Calculated properties

Q: What does SCAN give for CsMgBr3 (space group P63/mmc)?
A: The theoretical VBM–CBM gap is 5.0 eV.

Q: What does r²SCAN+rVV10 give for alpha-Sr2VO4?
A: The net magnetic moment μ is 0.1 μ_B/atom.

Q: What does PBEsol give for the MnCoSi (100) surface (space group Pnma) (slab thickness = 8.4 Å)?
A: The work function φ is 4.1 eV.

Q: What does HSE06@PBE give for the (11-20) surface of HgZn3S4 (space group P3m1) (3.9 Å film)?
A: The theoretical direct gap Eg,dir is 3.607 eV.

Q: What does PBE give for the TaWSi4 (010) surface (space group Cmmm) (slab thickness = 8.0 Å) (remark: doubtful: it includes the strain energy of another functional's geometry)?
A: The surface energy per unit area is 2.2 J m⁻².

Task: estimate the PBEsol result for the point defect Cd_In in ordered In0.5Ga0.5As0.5Sb0.5 (space group Pmm2) (biaxial ε∥ = -1.5% on (001) ≡ {001}_tet, 12.5% Cd).
Answer: a 4.226 Å, b 4.260 Å, unit cell dimension c 6.256 Å, average distance from the dopant site to its 4 nearest neighbors 2.683 Å and volumetric strain based on volume per atom 0.622 %

Q: What does PBEsol give for YSc2GaAlN5 (space group Cm)?
A: The mass per unit volume is 5.186 g/cc, the ⟨dNN⟩ is 2.104 Å, the a is 10.31 Å, the b is 3.119 Å, the unit cell dimension c is 7.728 Å and the ∠(a, c) of the conventional cell is 117.1 deg.

Task: estimate the r²SCAN+rVV10 result for a two-dimensional structure of ordered GaSe0.5S0.5 (space group P63mc) (4 layers thick) (remark: doubtful).
Answer: electron affinity 3.6 eV

Task: estimate the PBE result for a neutral Bi vacancy in Sr4Au4AsPBi2 (space group Imm2) (24-atom cell) (remark: doubtful: the moment doesn't fit the electron count, so bands are partly filled on this k-mesh).
Answer: total spin moment per cell 0.769 μ_B and largest local magnetic moment (spin contribution) 0.069 μ_B

Q: What does PBEsol give for the (001) surface of stishovite (SiO2) (space group P42/mnm) (5.4 Å film)?
A: The surface energy per unit area is 1.2 J m⁻².
When SiO2 (amorphous, fused silica) is measured, the mean surface energy is 0.3 J/m² (approximate, solid-vapour).

Task: estimate the PBE+D3(BJ) result for La3YO4I4 (space group I4mm).
Answer: direction-averaged hole mass mh (harmonic mean) 0.640 m0, G_VRH 23.14 GPa, Hill Young's modulus EH 56.25 GPa, Γ-point frequency of the computational cell's topmost phonon branch 524.3 1/cm, alloy formation enthalpy from the P4/nmm parent compounds LaOI and YOI 9.832 meV per atom and ν_VRH 0.215

Task: estimate the PBEsol result for the Pb3SSeTe (100) surface (space group I4mm) (slab thickness = 8.7 Å).
Answer: E_vac − E_VBM 4.6 eV

Q: What does TPSS give for a neutral Zr-on-Nb antisite in ZrNb2 (space group Fd-3m) (24-atom cell, Zr-rich) (remark: doubtful: it includes the strain energy of another functional's geometry)?
A: The defect formation enthalpy ΔHf is 0.7 eV.

Task: estimate the PBEsol result for the point defect Ge_Al (site 2 of 4) in ordered AlTe0.5Se0.25S0.25 (space group P3m1) (1 in every 16 substituted) (remark: doubtful: it includes the strain energy of another functional's geometry).
Answer: substitutional energy 1.5 eV

Task: estimate the PBE+D3(BJ) result for the point defect P_Se (site 2 of 4) in TaW3Se8 (space group P-6m2) (12.5% P doping).
Answer: a 3.314 Å, unit cell dimension c 25.07 Å, average distance from the dopant site to its 3 nearest neighbors 2.415 Å and volumetric strain based on volume per atom -1.742 %

Task: estimate the AM05 result for ordered VAl0.5Ga0.5O3 (space group R3).
Answer: net magnetic moment μ 0.4 μ_B/atom